When a neutral missing nickel atom (site 2 of 3) in orthorhombic Fe₃CoNi₈ (Cmmm, #65) (vs. pure elements, 24 atoms/cell) is calculated with MACE-MPA-0 (machine-learned potential), the defect formation energy is 1.7 eV.

We ran GGA-PBEsol on a (0001)-oriented rhombohedral V₂O₃ surface (9.5 Å thick layer) and found that its surface energy is 1.9 J/m2.

We ran GGA-PBEsol on a neutral missing fluorine atom (site 2 of 5) in orthorhombic Sr₃CaHF₇ (Amm2, #38) (24-atom host supercell) and found that its mean outward shift of the defect site's first shell of neighbours is 0.001 Å and its largest shift of a host atom is 0.052 Å.

We ran r2SCAN+D3(BJ) on a neutral selenium-on-antimony antisite defect (next to 3 Se and 3 Te) in triclinic BiSb₃Se₃Te₃ (P1, #1) (vs. pure elements, 30 atoms/cell) and found that its defect formation energy is 1.4 eV.

When a phosphorus substitutional on tellurium (site 2 of 3) in monoclinic As₂Te₃ (C2/m, #12) (sublattice concentration 1/18) is calculated with PBE+D3(BJ), the lattice constant a is 14.26 Å, the lattice constant b is 3.954 Å, the lattice constant c is 9.553 Å, the mean distance from the doped site to its 5 nearest neighbours is 2.765 Å and the change in volume per atom is -2.228 %.

We ran HSE06@PBE on a (110)-oriented orthorhombic Ta₂O₅ surface (Cmmm, #65) (7.3 Å thick layer) and found that its electron affinity is 3.1 eV. Experimentally, Ta2O5 (phase not stated) has an electron affinity of 3.3 eV.

We ran HSE06@PBE on a tellurium substitutional on sulfur in orthorhombic RbYOS (Pmm2, #25) (sublattice concentration 1/8) and found that its computed widest gap near the Fermi level is 1.975 eV and its computed gap between filled and empty levels is 1.975 eV.

We ran GGA-PBE on the (11-20) surface of NiAs-type CrTe (P63/mmc) (4.1 Å film) and found that its density of states within about 0.4 eV of the Fermi level is 0.704 states/eV per atom, its spin polarisation near the Fermi level is 84.16 % and its largest spin moment on one atom is 3.470 μB.